Simulation summary

crystal & system & functional & remark & result \\
\hline
hydroxylated monoclinic HfO2(-111), with 2.3 terminal OH and 2.3 bridging OH per nm² & C atom (in COS; bonded to O and S, and to O of the surface) of reacted COS (turned into CHO2S (with OH from the slab, on Hf)), coverage 0.76 per nm² & r2SCAN ΔSCF on r2SCAN+rVV10 geometries & its lab check passed, but had no case like this; other products may be lower; less sure, as electrons probably drifted into a level that the hole pulls down & core-level C 1s binding energy (from the vacuum level of the adsorbate-free surface, calibrated to one measured line) 294.20 eV \\
hydroxylated m-ZrO$_2$(001) slab with 7.5 bridge-bonded OH per nm² of surface & C atom (in C9H24N3Zr; bonded to 3 H and C; one of 3 alike) of the adsorbed product of the step O-H* + Zr(NEtMe)4 → O-Zr(NEtMe)3* + HNEtMe, coverage 0.93 per nm² & r2SCAN ΔSCF on r2SCAN+rVV10 geometries & its lab check passed, but had no case like this; the product may have lower forms & core-level C 1s binding energy (from the vacuum level of the adsorbate-free surface, calibrated to one measured line) 289.62 eV \\
hydroxylated (0001) surface of wurtzite ZnO with 5.6 bridging OH groups per nm² & C atom (in C2H6Al; bonded to 3 H and Al; C-Al 1.96 Å) of reacted AlMe3 (split into C2H6Al (on O) and CH3 (on Zn)), coverage 0.92 per nm² & r2SCAN ΔSCF on r2SCAN+rVV10 geometries & its lab check passed, but had no case like this; the slab has an unscreened polarization field; the slab's own field lowers the top's lines by roughly 0.2 eV against the substrate's; other products may be lower & core-level C 1s binding energy (from the vacuum level of the adsorbate-free surface, calibrated to one measured line) 286.44 eV \\
α-cristobalite SiO$_2$(101) surface with 4.9 single silanol groups per nm² & C atom (in C3H9O4Si; bonded to 3 H and C) of the adsorbed product of the step O-SiHMe(OEt)* + O3 → O-SiMe(OEt)(OOOH)* (earlier: SiHMe(OEt)2 binds at O-H and loses OEt as EtOH), coverage 0.61 per nm² & HSE06 ΔSCF on r2SCAN+rVV10 geometries & its lab check passed, but had no case like this; the product may have lower forms & core-level C 1s binding energy (from the vacuum level of the adsorbate-free surface, calibrated to one measured line) 290.55 eV \\
bare Ru(0001) slab & C atom (bonded to 3 H and B, and to Ru of the surface; one of 3 alike) of intact adsorbed BMe3, coverage 0.99 per nm² & r2SCAN ΔSCF on r2SCAN+rVV10 geometries & its lab check passed, but had no case like this & core-level C 1s binding energy (from the Fermi level, calibrated to one measured line) 283.68 eV \\
bare Co(0001) slab & C atom (bonded to 2 H and 2 C; one of 2 alike) of intact adsorbed butanal, coverage 1.19 per nm² & PBEsol ΔSCF on r2SCAN+rVV10 geometries & its lab check passed, but had no case like this; the hole is probably overscreened in this small cell; a charge-transfer final state, so the main line may lie higher & core-level C 1s binding energy (from the Fermi level, calibrated to one measured line) 284.92 eV \\
Ge(100)-(2×1) with the dangling bond of every dimer atom saturated by one H & C atom (in C6H14N; bonded to H, N and 2 C; one of 2 alike) of the adsorbed product of the step Ge-H* + SiH3(NiPr2) → Ge-NiPr2* + SiH4, coverage 0.78 per nm² & r2SCAN ΔSCF on r2SCAN+rVV10 geometries & the product may have lower forms & core-level C 1s binding energy (from the vacuum level of the adsorbate-free surface, calibrated to one measured line) 290.16 eV \\
hydroxylated α-Al2O3(0001), with 15.3 bridging OH per nm² & C atom (in C10H24N3W; bonded to 3 H and C; one of 6 alike) of the adsorbed product of the step O-H* + W(NtBu)2(NMe2)2 → O-W(NtBu)2(NMe2)* + HNMe2, coverage 0.73 per nm² & HSE06 ΔSCF on r2SCAN+rVV10 geometries & its lab check passed, but had no case like this; the product may have lower forms & core-level C 1s binding energy (from the vacuum level of the adsorbate-free surface, calibrated to one measured line) 288.59 eV \\
bare β-Ga2O3(010) & C atom (bonded to H and 2 C; one of 4 alike) of intact adsorbed HfCp(NMe2)3, coverage 0.73 per nm² & HSE06 ΔSCF on r2SCAN+rVV10 geometries & its lab check passed, but had no case like this; the surface is metastable, as it has a lower form; partly dissociated, with a bond stretched by over 18%; a bond of the surface opens & core-level C 1s binding energy (from the vacuum level of the adsorbate-free surface, calibrated to one measured line) 289.34 eV \\
bare Cu(111) slab & C atom (in C4CoO4; bonded to O and Co; one of 2 alike) of reacted Co2(CO)8 (split into 2 × C4CoO4 (on Cu)), coverage 1.14 per nm² & PBEsol ΔSCF on r2SCAN+rVV10 geometries & its lab check passed, but had no case like this; other products may be lower & core-level C 1s binding energy (from the Fermi level, calibrated to one measured line) 286.69 eV \\
TiN(111) with a mixed O/OH termination (O:OH = 2:1) filling all sites of the next N layer & C atom (in C2H6In; bonded to 3 H and In; one of 2 alike) of the adsorbed product of the step O-H* + InMe3 → O-InMe2* + CH4, coverage 1.08 per nm² & RPBE ΔSCF on r2SCAN+rVV10 geometries & its lab check passed, but had no case like this; an idealized termination; the product may have lower forms; the hole is probably overscreened in this small cell & core-level C 1s binding energy (from the Fermi level, calibrated to one measured line) 284.40 eV \\
bare W(110) slab & C atom (in C4H10AlO; bonded to H, O and 2 C) of the adsorbed product of the step AlMe2(OiPr) → AlMe(OiPr)* + Me*, coverage 0.88 per nm² & RPBE ΔSCF on r2SCAN+rVV10 geometries & its lab check passed, but had no case like this; the product may have lower forms & core-level C 1s binding energy (from the Fermi level, calibrated to one measured line) 286.25 eV \\
bare Ir(111) & C atom (bonded to H, 2 C and Co; C-C 1.40 to 1.44 Å, C-Co 2.15 Å; one of 4 alike) of intact adsorbed CoCp2, coverage 0.98 per nm² & r2SCAN ΔSCF on r2SCAN+rVV10 geometries & its lab check passed, but had no case like this; partly dissociated, with a bond stretched by over 18%; may be in another magnetic state & core-level C 1s binding energy (from the Fermi level, calibrated to one measured line) 284.16 eV \\
pristine β-Si$_3$N$_4$(0001) & C atom (bonded to H, 2 C and Zr) of intact adsorbed ZrCp(NMe2)3, coverage 0.67 per nm² & r2SCAN ΔSCF on r2SCAN+rVV10 geometries & its lab check passed, but had no case like this; the surface is metastable, as it has a lower form; partly dissociated, with a bond stretched by over 18% & core-level C 1s binding energy (from the vacuum level of the adsorbate-free surface, calibrated to one measured line) 289.18 eV \\
Si(100)-(2×1) with the dangling bond of every dimer atom saturated by one Cl & C atom (in CH3; bonded to 3 H, and to Si of the surface) of reacted AlHMe2 (split into CH4AlCl (with Cl from the slab, on Cl) and CH3 (on Si)), coverage 0.85 per nm² & HSE06 ΔSCF on r2SCAN+rVV10 geometries & its lab check passed, but had no case like this; other products may be lower & core-level C 1s binding energy (from the vacuum level of the adsorbate-free surface, calibrated to one measured line) 289.07 eV \\
bare TiO$_2$ rutile (110) surface & C atom (in CHO2; bonded to H and 2 O) of reacted HCOOH (split into CHO2 (on Ti) and H (on O)), coverage 0.87 per nm² & PBEsol ΔSCF on r2SCAN+rVV10 geometries & other products may be lower; less sure, as electrons probably drifted into a level that the hole pulls down & core-level C 1s binding energy (from the vacuum level of the adsorbate-free surface, calibrated to one measured line) 294.23 eV \\
clean (001) face of TiSi$_2$ in the C54 structure & C atom (bonded to O and Mo; one of 3 alike) of intact adsorbed Mo(CO)6, coverage 0.64 per nm² & r2SCAN ΔSCF on r2SCAN+rVV10 geometries & its lab check passed, but had no case like this; the thin slab distorts; the surface is metastable, as it has a lower form; at best metastable, as a reacted form is lower & core-level C 1s binding energy (from the Fermi level, calibrated to one measured line) 286.08 eV \\
bare In$_{0.5}$Ga$_{0.5}$As (110) substrate & C atom (bonded to O, and to Ga of the surface) of intact adsorbed CO, coverage 0.69 per nm² & r2SCAN ΔSCF on r2SCAN+rVV10 geometries & its lab check passed, but had no case like this; the alloy is an ordered stand-in; less sure, as electrons probably drifted into a level that the hole pulls down & core-level C 1s binding energy (from the vacuum level of the adsorbate-free surface, calibrated to one measured line) 292.14 eV \\
bare Mo(110) slab & C atom (bonded to H and 2 C, and to 2 Mo of the surface; one of 2 alike) of intact adsorbed RuCp2, coverage 0.89 per nm² & r2SCAN ΔSCF on r2SCAN+rVV10 geometries & its lab check passed, but had no case like this; partly dissociated, with a bond stretched by over 18% & core-level C 1s binding energy (from the Fermi level, calibrated to one measured line) 284.11 eV \\
bare Pt(111) slab & C atom (in C12H9Co2O6; bonded to 3 H and C; one of 3 alike) of reacted dicobalt hexacarbonyl tert-butylacetylene (split into C12H9Co2O6 (on Pt) and H (on Pt)), coverage 0.94 per nm² & RPBE ΔSCF on r2SCAN+rVV10 geometries & its lab check passed, but had no case like this; other products may be lower; a charge-transfer final state, so the main line may lie higher & core-level C 1s binding energy (from the Fermi level, calibrated to one measured line) 283.75 eV \\
dimerized (100) face of Si$_{0.5}$Ge$_{0.5}$, each dimer carrying OH on its silicon atom and H on its germanium atom, with the OH groups zigzagging from side to side along the row & C atom (in C5H13AlO; bonded to H, O and 2 C) of reacted AlMe2(OiPr) (turned into C5H14AlO2 (with OH from the slab, on Si)), coverage 0.82 per nm² & r2SCAN ΔSCF on r2SCAN+rVV10 geometries & its lab check passed, but had no case like this; one random arrangement of the alloy; other products may be lower; less sure, as electrons probably drifted into a level that the hole pulls down & core-level C 1s binding energy (from the vacuum level of the adsorbate-free surface, calibrated to one measured line) 291.03 eV \\